First-principles data

PBE gives rhombohedral FeMnC2O6 [R-3] (+3% biaxial strain in the (0001) plane) a largest on-site spin moment of 4.240 μ_B, an E_strained − E_unstrained of 11.98 meV per atom and a mean biaxial stress (tension positive) of 5.852 GPa. mBJ predicts that orthorhombic ordered SrHf0.5Ti0.5O3 [Pmm2] (remark: doubtful) has a hole effective mass (harmonic mean over directions) of 1.596 mₑ. GFN1-xTB (tight binding) gives monoclinic ordered Zr0.25Ti0.75O2 [Cm] (+1.6% biaxial strain in the (100) plane) a volume per atom of 12 Å3/atom. PET-OMat-S+D3(BJ) (machine-learned potential) predicts that tetragonal ordered In0.2Ga0.8As [I-4] has an isotropic shear modulus μ (Hill approximation) of 33.61 GPa, a VRH Young's modulus of 85.48 GPa, an elastic stiffness constant C11 of 99.81 GPa, an elastic stiffness constant C12 of 38.69 GPa, an elastic stiffness constant C13 of 47.48 GPa and an elastic stiffness constant C33 of 94.24 GPa. r2SCAN predicts that HfTa2C3 [I4/mmm] (remark: doubtful: it includes the strain energy of another functional's geometry) has a ΔH_f of -0.9 eV/atom. WC gives orthorhombic Ni5Pt3PdFe3 [Pmmm] a DOS within ~0.4 eV of E_F of 0.944 states/eV per atom, a spin polarization near the Fermi level of -49.25 % and a largest on-site spin moment of 3.037 μ_B. r²SCAN+rVV10 gives zinc-blende HfC [F-43m] a K_0 of 171 GPa. As measured, HfC (Fm-3m) has a bulk modulus of 241 GPa (298 K). PBE gives orthorhombic In2O3 (indium oxide) [Pnma] a volumetric mass density of 7.233 g/cm3, an avg. NN distance r_NN of 2.139 Å, a cell parameter a of 5.862 Å, a cell length b of 3.247 Å, a c-axis lattice parameter of 13.39 Å and a minimum distance from In to any other atom of 2.115 Å. As measured, In2O3 (cubic, Ia-3) has a density of 7.18 g/cm³ (298 K).